Calculated properties

* single gas-phase pair of neutral Rb and Hg atoms, lowest state found, E(AB) − E(A) − E(B): scalar-relativistic ωB97M-V (remark: not checked against measurements) interaction energy (0.35 Å apart) 10074.4 eV, interaction energy (0.4 Å apart) 6955.3 eV, interaction energy (0.45 Å apart) 4896.6 eV, interaction energy (0.5 Å apart) 3482.5 eV, interaction energy (0.6 Å apart) 1882.3 eV, interaction energy (0.7 Å apart) 1102.1 eV
* H-covered Si(001)-2×1, strained by −3.0% in its plane, reaction H* + H* → H2(g) (recombinative desorption; both atoms leave one Si atom) with both atoms from the first of two neighbouring top atoms that aren't dimerised (SiH-H and SiH-H), 2.22 nm² cell: r2SCAN+rVV10 zero-point correction to the activation barrier -0.11 eV, zero-point correction to the reaction energy (to the separated products) -0.16 eV
* the reaction Rh(CH2CCH2)* → Rh* + CH2CCH2* on Si-terminated MnP-type RhSi(011) (axes b < a < c): harmonic transition-state theory on optB88-vdW//rev-vdW-DF2 (remark: the same calculation in rev-vdW-DF2 missed its lab check on barriers; a much lower path may exist) log10 of the forward rate constant in s⁻¹ (200 °C) 1.1, log10 of the forward rate constant in s⁻¹ (300 °C) 3.3, log10 of the forward rate constant in s⁻¹ (400 °C) 4.8, log10 of the backward rate constant in s⁻¹ (300 °C, per site at unit coverages) 7.5
* Cu [Fm$\bar{3}$m, cubic], H atom adsorption on the (100) surface, H adsorbed at the step and coordinated to 2 Cu in the edge row and 2 Cu in the terrace, on unreconstructed stepped (9 $\bar{1}$ 1) with 11.4 Å terraces and steps parallel to [011], one H every 7.6 Å along the step: RPBE on rescaled PBEsol geometries (remark: not checked against measurements) energy relative to its best terrace site 0.07 eV
* gas-phase dissociation Ru(allyl)(CO)2⁻ → Ru(CO)2 + allyl⁻: ωB97M-V//ωB97X-D3(BJ) (remark: not checked against measurements) dissociation energy at 0 K 4.28 eV
* the aqueous cleavage of the Ge-N bond of Ge(OH)3-NHGe(OH)3 (a cluster model of the oxidised surface of a nitride of Ge) by HF with H3O⁺, 3 further explicit waters, etchant at 1 mol/L, its parts already together, associative path: r2SCAN-D4/SMD//B3LYP-D4 (remark: this method missed its lab check) Gibbs energy barrier at 25 °C (largest rise from the reactants or any minimum reached first) 33.1 kJ/mol, log10 of the Eyring rate per bond in s⁻¹ (25 °C, 1 mol/L of preassociated etchant) 7.0
* NBN/Ru(10$\bar{1}$5) adsorption system: rev-vdW-DF2 net Bader charge on the adsorbate -1.19 e, work function change on adsorption (one adsorbate per 1.35 nm²) 0.13 eV, highest harmonic wavenumber of the adsorbate 1369 cm-1
* vacancy-compensated La-doped Pca2₁ HfO$_2$, La on 6.25% of cation sites and vacancies on 1.56% of O sites, stress-free, Hf$_{30}$La$_2$O$_{63}$ SQS supercell, one configuration: hybrid DFT (HSE06) (remark: not checked against measurements) Hill bulk modulus 200 GPa, Hill shear modulus 104 GPa
* rhombohedral perovskite LaAlO$_3$, point defect H$_\text{i}$, charge +1, atom: O with 1 H at 0.98 Å, 2 Al at 1.97 to 2.07 Å and 4 La at 2.56 to 3.01 Å, 1.0 Å from the defect: PBEsol ΔSCF on r2SCAN geometries (remark: such values missed their lab check) core-level O 1s binding-energy shift (relative to the perfect crystal) 2.27 eV
* an isolated pair of neutral O and V atoms, lowest electronic state found, relative to the separate atoms: scalar-relativistic MP2 (remark: not checked against measurements) interaction energy (0.4 Å apart) 800.2 eV, interaction energy (0.45 Å apart) 585.2 eV, interaction energy (0.5 Å apart) 425.5 eV, interaction energy (0.6 Å apart) 222.7 eV, interaction energy (0.7 Å apart) 116.8 eV, interaction energy (0.8 Å apart) 62.27 eV
* RuTi [Pm$\bar{3}$m, cubic], W diffusion via vacancies, substitutional on the Ti site, paired with V_Ti: RPBE on r2SCAN geometries (remark: not checked against measurements; activation energies built on it missed their lab check) migration barrier (in all three dimensions) 3.49 eV, top of the highest hop in which the guest moves (above the lowest guest-vacancy pair) 3.49 eV
* α-cristobalite SiO$_2$(101) surface with 4.9 single silanol groups per nm², band of the Mo-N stretch of N bonded to C and Mo (mixed with the rock of CH3 bonded to C; C-N stretch of N bonded to C and Mo; one mode per cell) at the reacting site after the step O-H* + Mo(NtBu)2(NMe2)2 → O-Mo(NtBu)2(NMe2)* + HNMe2, computational cell 1.6 nm² in area: DFT (PBEsol) (remark: not checked against measurements; the product may have lower forms) infrared intensity (per cell, field normal to the surface) 16 km/mol
* H-decorated O vacancy near the interface of amorphous Al$_2$O$_3$ on amorphous InGaZn$_4$O$_7$, z = 0.1 Å into amorphous Al$_2$O$_3$, with z = 0 at interface 1: DFT (r2SCAN) (remark: one site in one model; the glass itself may hold the carrier; the passivant doesn't stay bonded at the defect; a nearby site is lower; a lower state of another sort isn't counted; includes a wider rearrangement of the stack; the same calculation in HSE06 missed its lab check) transition level above valence band of amorphous InGaZn4O7 (+3/+1) 1.12 eV
* amorphous indium gallium zinc oxide with an atomic ratio of In:Ga:Zn = 1:3:2, In atom (neighbours O at 2.10, 2.17, 2.23, 2.25, 2.33 and 2.33 Å; nearest metal Zn at 3.27 Å; 5.01 Å from the defect) at an O vacancy (charge +1; the missing O was bonded to 2 Ga and 1 Zn; nearest metals Ga at 1.7 Å, Ga at 1.7 Å, Zn at 2.6 Å, Ga at 3.3 Å and Zn at 3.5 Å): LAK on r2SCAN geometries (remark: not checked against measurements; a learned potential made the glass; the isotropic part lacks core polarization; this form is never the stable one in HSE06) isotropic ¹¹⁵In hyperfine coupling 76.8 MHz, principal ¹¹⁵In hyperfine value (smallest in size) 74.1 MHz, principal ¹¹⁵In hyperfine value (middle in size) 74.4 MHz, principal ¹¹⁵In hyperfine value (largest in size) 81.9 MHz
* w-AlN, point defect Fe$_\text{i}$: r2SCAN with HSE06 band edges (remark: a lower state may be missing; less sure for a partly filled d or f shell; a charge may not be stable; the host's gap may be too narrow) transition level above valence band (0/-1) 5.49 eV, transition level below conduction band (0/-1) 0.11 eV
* (001)-oriented SrNbO$_3$/P4mm-PbZr$_{0.5}$Ti$_{0.5}$O$_3$/SrNbO$_3$ heterostructure with NbO$_2$-terminated electrodes under short-circuit boundary conditions, 17 cation planes thick, ending in PbO, ordered alloy, cubic perovskite SrNbO3 strained to fit the film, abrupt single-domain model, planes counted from the interface that the polarization points away from: r2SCAN+rVV10 (remark: not checked against measurements) out-of-plane polar cation-anion offset in cation plane 13 0.42 Å, out-of-plane polar cation-anion offset in cation plane 14 0.28 Å, out-of-plane polar cation-anion offset in cation plane 15 0.30 Å, out-of-plane polar cation-anion offset in cation plane 16 0.14 Å, out-of-plane polar cation-anion offset in cation plane 17 0.02 Å
* pristine NiAl(110), surface Al atom (bonded to 6 Ni and 4 Al, and to O of the adsorbate; 0.1 Å above the adsorbate-free surface's top heavy atom; one of 2 alike) beside reacted CO2 (split into O (on Al and Ni) and CO (on Ni)), adsorbate coverage of 1.08 per nm²: r2SCAN ΔSCF on r2SCAN+rVV10 geometries (remark: its lab check passed, but had no case like this; other products may be lower) core-level Al 2p3/2 binding-energy shift (relative to the substrate's own line) 0.41 eV, initial-state part of the Al 2p3/2 shift (relative to the substrate's own line) 0.45 eV, final-state (screening) part of the Al 2p3/2 shift (relative to the substrate's own line) -0.04 eV
* a-Si$_2$N$_2$O, reaction Si-N + HF → Si-F + H-N of one molecule with one Si-N bond, lowest among the bonds of this kind examined: rev-vdW-DF2 on r2SCAN+rVV10 geometries (remark: barely checked against measurements; a learned potential made the glass; probably about 0.2 eV too low, to judge by coupled cluster on molecules; the molecule may have easier ways to react; the attacked bond doesn't fully break) transition-state energy (relative to the free gas and the empty glass) 0.09 eV
* non-crystalline In-Zn oxide of metal composition In:Zn = 1:5, Zn atom (bonded to 4 O; 2.54 Å from the defect) at interstitial H (charge -1; as a hydroxyl; nearest metals Zn at 2.3 Å, Zn at 2.4 Å, Zn at 2.4 Å, Zn at 2.5 Å and In at 2.8 Å): DFT (r2SCAN) (remark: not checked against measurements; a learned potential made the glass; it may ionize in a larger cell; metals trap two of the electrons, and in HSE06 such forms are almost never as stable as charge +1; without the cell's charged background, about 0.2 eV higher per unit of positive charge; with the core hole its sign may differ) initial-state Zn 1s binding-energy shift (relative to its element's mean in the defect-free film) 0.59 eV, initial-state Zn 1s binding-energy shift (relative to the same atom without the defect) 0.22 eV
* Al$_3$Sc [Pm$\bar{3}$m, cubic], point defect P$_\text{i}$: LAK + defect scattering theory (remark: not checked against measurements; a host atom left its site as it relaxed) residual resistivity in the dilute limit 17.1 μΩ cm per at.%
* GaN(0001) with adsorbed H, reaction SiH4(g) + H* → SiH3* + H2(g) (exchange with a surface group; the molecule's Si atom gives one of its own H atoms to the leaving group, and takes the surface's) at a surface Ga atom, three out of four top-layer atoms carry H, 1.05 nm² simulation cell: ωB97M-V//r2SCAN+rVV10 (remark: not checked against measurements; the saddle covers only part of the step) activation barrier (from the adsorbed state) 1.40 eV, transition-state energy (relative to the separated reactants) 0.76 eV, reverse barrier (from the adsorbed products) 1.18 eV
* gas-phase dissociative electron attachment e⁻ + SiEt(OMe)3 → SiEt(OMe)2⁻ + OCH3: PBE0-D3(BJ)//ωB97X-D3(BJ) (remark: not checked against measurements) thermochemical threshold energy at 0 K 3.88 eV
* layered hexagonal (held flat) GaN with Y on 33.3% of the cation sites, clamped to the wurtzite phase's (0001) plane at -3% biaxial strain, one quasi-random Ga32Y16N48 cell: DFT (PBEsol) (remark: the same calculation in HSE06 missed its lab check) calculated band gap (counting any defect levels) 1.24 eV
* zinc-blende ZnSe [F$\bar{4}$3m, cubic], point defect O$_\text{Se}$: DD-RSH-CAM only stable charge 0.00 e
* reaction TaCl* → Ta* + Cl* on N-terminated ε-TaN(10-11): RPBE//rev-vdW-DF2 activation barrier from the adsorbed reactant 0.92 eV
* 4-atom Ni cluster on bare β-Mo$_2$N(001), lowest-energy geometry found, no chemical reaction with the support: r2SCAN+rVV10 (remark: this method missed its lab check; rests on an intact structure that is metastable against reacting with the surface; the slab's magnetism may be an artefact) energy to detach one atom as an isolated adatom 0.34 eV
* ordered Hf$_{0.5}$Zr$_{0.5}$O$_2$ [P$\bar{1}$, triclinic], point defect W$_\text{i}$, atomically ordered alloy: r2SCAN with HSE06 band edges (remark: a lower state may be missing; spin-orbit coupling matters here, and is left out; less sure for a partly filled d or f shell; an unsure finite-size correction; the host's gap may be too narrow) transition level above valence band (+6/+5) 1.04 eV, transition level below conduction band (+6/+5) 4.34 eV, transition level above valence band (+5/+4) 1.81 eV, transition level below conduction band (+5/+4) 3.57 eV, transition level above valence band (+4/+3) 2.29 eV, transition level below conduction band (+4/+3) 3.09 eV
* gas-phase reaction GeMe2Cl2 → GeMe2Cl + Cl: CCSD(T)//PBE0-D3(BJ) bond dissociation enthalpy at 298 K 415.1 kJ/mol
* bare CoSi2(111), ending in a Si-Co-Si trilayer, C atom (bonded to 3 H and C; one of 2 alike) of intact adsorbed SiH3(NEt2), coverage 0.91 per nm²: r2SCAN ΔSCF on r2SCAN+rVV10 geometries (remark: its lab check passed, but had no case like this; at best metastable, as a reacted form is lower) core-level C 1s binding energy (from the Fermi level, calibrated to one measured line) 284.82 eV
* gas-phase reaction Sn(NEtMe)2 → Sn(NEtMe) + NEtMe: a collision-limit estimate on CCSD(T)//PBE0-D3(BJ) (remark: not checked against measurements) log10 of an upper bound on the high-pressure rate constant in s⁻¹ (200 °C) -7.4, log10 of an upper bound on the high-pressure rate constant in s⁻¹ (300 °C) -2.5, log10 of an upper bound on the high-pressure rate constant in s⁻¹ (400 °C) 0.9
* a free-standing (111) film of 5 cation layers cut from monoclinic (P21/c) HfO2, with 4 H2O taken up on each face per 49 Å² cell: r2SCAN+rVV10 (remark: the same calculation in HSE06 missed its lab check; sensitive to the arrangement of H; the k-mesh can miss a band edge) ionisation energy (from the bulk band edge, mean of both faces) 6.30 eV
* vacancy-compensated Gd-doped Pca2₁ Hf$_{0.5}$Zr$_{0.5}$O$_2$, Gd on 6.25% of cation sites and vacancies on 1.56% of O sites, ε$_{biax}$ = -1%, (001) film, one Hf$_{15}$Zr$_{15}$Gd$_2$O$_{63}$ SQS, monodomain, axes: 1 long, 3 along P (P = 0 in fluorite): r2SCAN+rVV10 (remark: not checked against measurements) piezoelectric constant e33 -1.27 C/m², piezoelectric constant e31 -0.98 C/m², piezoelectric constant e32 -1.66 C/m², piezoelectric constant e15 -0.09 C/m², piezoelectric constant e24 0.72 C/m²